DFT-r2SCAN gives FeHfAs in Pnma a net spin moment of 0.0 Bohr magnetons per atom.
DFT-r2SCAN gives Ti3GaO8 in Immm a net spin moment of 0.0 Bohr magnetons per atom.
DFT-r2SCAN gives Y7GdSi8O28 in P2 (remark: the magnetic order is undecided) a net spin moment of 0.2 Bohr magnetons per atom.
DFT-r2SCAN predicts that Ni4O3 in P4/mmm has a net spin moment of 0.0 Bohr magnetons per atom.
rev-vdW-DF2 predicts that Cu2Te3 in C2/m has a net spin moment of 0.0 Bohr magnetons per atom.
DFT-r2SCAN predicts that TlSbO4 in P2/c has a net spin moment of 0.0 Bohr magnetons per atom.
r2SCAN+rVV10 predicts that ScSb2Te2 in R-3m has a net spin moment of 0.0 Bohr magnetons per atom.
r2SCAN+rVV10 predicts that Ba3Ag4 in Immm has a net spin moment of 0.0 Bohr magnetons per atom.